a regular Sn-Al bond with added H near the interface of amorphous Al2O3 on SnO(001) (SnO side of interface 1, d = 0.7 Å) was studied in TASK (remark: one site in one model; shallow levels aren't counted; the passivant doesn't stay bonded at the defect; the defect moves or rebonds away from this site), where its stable charge state q at E_F = E_V (SnO) equals 1 e and its thermodynamically stable charge state at E_F = E_CBM in SnO equals -1 e.